In4 Ir1 Pt1 Sc2 (No. 38), neutral Sc vacancy (V_Sc) (next to 2 Pt), 24-atom cell, from the pure elements / r2SCAN / defect formation enthalpy ΔHf: 2.39 eV
Ba2 Mg4 Sb1 Sn3 (No. 115), neutral Ar interstitial (Arᵢ), 30-atom cell, from the pure elements / r2SCAN / defect formation enthalpy ΔHf: 3.80 eV